| Crystal | Symmetry | System | Method | Result |
|---|---|---|---|---|
| trigonal MgO8Zn7 | P3m1, trigonal | +3% biaxial strain in the (0001) plane, other dimensions held | DFT-r2SCAN | energy relative to the unstrained cell 20.85 meV/atom; mean in-plane stress, positive in tension 8.871 GPa |
| orthorhombic FPdSe2 | C222_1, orthorhombic | +3% uniaxial strain along [100] | MACE-MPA-0 (machine-learned potential) | energy relative to the unstrained cell 1.255 meV/atom; uniaxial stress, positive in tension 0.642 GPa |
| rhombohedral Ge3N8SiSn2 | R3m, rhombohedral | +0.75% uniaxial strain along [0001] | PET-OMat-S (machine-learned potential) | energy relative to the unstrained cell 0.699 meV/atom; uniaxial stress, positive in tension 2.699 GPa |
| orthorhombic O3SnSr | Cmcm, orthorhombic | +1.6% uniaxial strain along [100], other dimensions held | PBEsol+D3 | energy relative to the unstrained cell 3.184 meV/atom; uniaxial stress, positive in tension 4.772 GPa |
| rocksalt OSr | - | +1% uniaxial strain along [110], other dimensions held | PET-OMAD-S (machine-learned potential) | energy relative to the unstrained cell 0.845 meV/atom; uniaxial stress, positive in tension 1.594 GPa |
| Ni2CuSn | I4/mmm | +2% biaxial strain in the (001) plane, other dimensions held | PET-MAD-S 1.6 (machine-learned potential) | energy relative to the unstrained cell 9.013 meV/atom; mean in-plane stress, positive in tension 5.323 GPa |
| orthorhombic Hg2SeTe2Zn | Imm2, orthorhombic | -1.2% uniaxial strain along [100] | PET-OMAD-S (machine-learned potential) | energy relative to the unstrained cell 0.538 meV/atom; uniaxial stress, positive in tension -0.492 GPa |
| Ag2ZnSnS4 | I-42m | +0.5% biaxial strain in the (110) plane | DFT-PBEsol | energy relative to the unstrained cell 0.357 meV/atom; mean in-plane stress, positive in tension 0.515 GPa |
| Mg3BN3 | P4/mmm | +1.2% uniaxial strain along [110] | MS1 | energy relative to the unstrained cell 0.550 meV/atom; uniaxial stress, positive in tension 1.573 GPa |
| MgCd3SeTe3 | P3m1 | +1.5% uniaxial strain along [11-20] | PET-MAD-S 1.6 (machine-learned potential) | energy relative to the unstrained cell 0.743 meV/atom; uniaxial stress, positive in tension 0.501 GPa |
| Cd2Zn2S3Se | Cmm2 | +2.4% uniaxial strain along [010] | BEEF-vdW | energy relative to the unstrained cell 2.303 meV/atom; uniaxial stress, positive in tension 1.365 GPa |
| rhombohedral FNTh | R-3m, rhombohedral | +1.5% biaxial strain in the (0001) plane | SevenNet-0 (machine-learned potential) | energy relative to the unstrained cell 5.363 meV/atom; mean in-plane stress, positive in tension 3.532 GPa |
| Sr5MgS6 | C2/m | +2.4% uniaxial strain along [010], other dimensions held | DFT-PBEsol | energy relative to the unstrained cell 4.207 meV/atom; uniaxial stress, positive in tension 2.187 GPa |
| orthorhombic GePb5Sn2 | Cmm2, orthorhombic | +2% biaxial strain in the (001) plane | PET-OMAD-S (machine-learned potential) | energy relative to the unstrained cell 2.896 meV/atom; mean in-plane stress, positive in tension 0.617 GPa |
| rhombohedral Cd4STe4Zn | R3m, rhombohedral | -1.5% biaxial strain in the (11-20) plane | DFT (LDA) | energy relative to the unstrained cell 3.455 meV/atom; mean in-plane stress, positive in tension -1.209 GPa |
| trigonal GeSi9Sn2 | P3m1, trigonal | +1.2% uniaxial strain along [0001] | DFT-HSE06 | energy relative to the unstrained cell 1.840 meV/atom; uniaxial stress, positive in tension 2.164 GPa |
| trigonal Li3S3Sc2Te3Y | P31m, trigonal | +1.6% biaxial strain in the (10-10) plane | DFT-r2SCAN | energy relative to the unstrained cell 3.346 meV/atom; mean in-plane stress, positive in tension 1.329 GPa |
| wurtzite AsB | - | -4.5% uniaxial strain along [0001], other dimensions held | DFT-PBEsol | energy relative to the unstrained cell 35.73 meV/atom; uniaxial stress, positive in tension -19.37 GPa |
| monoclinic Ag2CdGeSeTe3 | Cm, monoclinic | -1% uniaxial strain along [100] | SG4 | energy relative to the unstrained cell 0.355 meV/atom; uniaxial stress, positive in tension -0.366 GPa |
| orthorhombic CdPbSe4Sn2 | Pmmm, orthorhombic | +2.25% shear strain between [100] and [010] | DFT-PBEsol | energy relative to the unstrained cell 0.520 meV/atom; shear stress 0.304 GPa |
| 2H-S2W | - | +2% biaxial strain in the (0001) plane | r²SCAN+D3(BJ) | energy relative to the unstrained cell 13.31 meV/atom; mean in-plane stress, positive in tension 5.844 GPa |
| monoclinic HfO8PbSr4 | P2/m, monoclinic | +2.25% shear strain between [001] and [010] | r²SCAN+SOC | energy relative to the unstrained cell 1.534 meV/atom; shear stress 1.434 GPa |
| trigonal AlGaSb2 | P3m1, trigonal | +2% uniaxial strain along [0001] | PET-OMAD-S+D3(BJ) (machine-learned potential) | energy relative to the unstrained cell 3.123 meV/atom; uniaxial stress, positive in tension 1.815 GPa |
| rhombohedral Ge2SeTe | R3m, rhombohedral | +1% biaxial strain in the (0001) plane | DFT (LDA) | energy relative to the unstrained cell 1.430 meV/atom; mean in-plane stress, positive in tension 0.904 GPa |